At the r2SCAN+rVV10 level, Ag2I2Cl5 in C2/m shows an unscreened Drude plasma energy of 1.68 eV, a minimum Drude plasma frequency over polarization directions of 0.17 eV, a lowest plasmon energy ħω_pl of 1.68 eV, an onset of interband transitions of 0.78 eV, a width Δ(ħω) of the transparency band above the plasmon of 3.16 eV and an absorptance averaged over the solar spectrum in the opaque limit of 74 %.
At the r2SCAN+rVV10 shifted to the HSE06 gap level, ordered Rb0.5Na1.5AuSb in No. 6 shows a theoretical offset of the absorption onset above the band gap of 0.45 eV, a direct-transition absorption onset at α = 10 × 10⁴ cm⁻¹ of 1.50 eV and an ideal solar cell efficiency for a 0.5 μm thick absorber with direct absorption only of 17.4 %.
According to r²SCAN, GaAl2N3 in No. 9 has a G-modulus of 125 GPa, a modulus of elasticity of 312 GPa, a Poisson's ratio ν of 0.25, a mass density of 4.27 g cm⁻³, an incompressibility K of 206 GPa and an A^U of 1.2.
At the r²SCAN level, KRhSeS in No. 160 shows an electric field gradient Vzz at Se of -7.84 ×10²¹ V/m², an asymmetry parameter η of the Se EFG tensor of 0.00, an electric field gradient Vzz at S of -4.11 ×10²¹ V/m², an asymmetry parameter η of the S EFG tensor of 0.00, an absolute value of eQV_zz/h at the sulfur nucleus of 6.89 MHz and a highest NQR transition frequency for S of 3.44 MHz.
At the r²SCAN level, CaY2Si2 in No. 127 shows a smallest silicon–silicon separation d_min of 2.41 Å, a NN Ca–Si separation of 3.03 Å and a NN Y–Si separation of 3.09 Å.
According to r²SCAN, RhAg7 in No. 225 has a theoretical bandgap of 0.0 eV.
At the r²SCAN level, Sc4CSe3 in I4/mmm shows an ε2^inter(0.5 eV) of 7.1, an ε2^inter(0.75 eV) of 9.1, an ε2^inter(1 eV) of 9.4, an ε2^inter(1.25 eV) of 3.4, an ε2^inter(1.5 eV) of 2.2 and an ε2^inter(2 eV) of 3.6.
According to r2SCAN+rVV10, Ag3I2Cl in No. 156 has a conduction-band density-of-states effective mass of 0.25 m_e, a conduction band effective density of states Nc at 300 K of 3.1e+18 cm⁻³, a splitting between the lowest and second-lowest conduction bands of 1.75 eV, a valence-band hole effective mass of 1.1 m_e, a hole DOS mass mdh of 2.3 m_e and an effective density of states in the valence band at 300 K of 9e+19 cm⁻³.